Calculated properties

[DFT (r2SCAN)] Ag3Au4Zn2 (C2/m, #12): ⟨V_Bader⟩(Ag) = 16.0 Å³, ⟨V_Bader⟩(Au) = 19.4 Å³, ⟨V_Bader⟩(Zn) = 12.2 Å³